When the recoil ejection of Al from the surface of clean Al(110) + 2.2 O/nm² (kick along the outward normal to Al, 6 Al-Al and 2 Al-O bonds to the surface, 1.29 Å below the highest atom, 0.90 nm² cell at 0 K, one trajectory at 8.335 eV recoil) is calculated with r²SCAN molecular dynamics, the kinetic energy of the Al along the normal (at 7.16 fs) is 6.79 eV, the kinetic energy of the Al along the normal (at 15.94 fs) is 3.84 eV, the kinetic energy of the Al along the normal (at 24.91 fs) is 3.24 eV, the kinetic energy of the Al along the normal (at 36.33 fs) is 2.97 eV, the kinetic energy of the Al along the normal (at 48.25 fs) is 2.75 eV and the kinetic energy of the Al along the normal (at 58.51 fs) is 2.58 eV.